Crystal & Symmetry & System & Theory & Remark & Result & experiment \\
\hline
chalcopyrite-type zinc tin diphosphide & - & (001) facet, terminated by half a plane of P over ZnSn, from the bulk band edges & DFT-r2SCAN & - & electron affinity 4.2 eV & ZnSnP2 (chalcopyrite, I-42d): electron affinity 4.25 eV \\
InGaZnO4 & P2/m & N on O's site next to Zn on Ga's site, an ordered alloy & DFT-r2SCAN & N_O–Zn_Ga(+3) may not be converged; N_O(+4) may not be converged & binding energy (positive if they attract) (N_O(+4) + Zn_Ga(-1) → N_O–Zn_Ga(+3)) 1.72 eV & - \\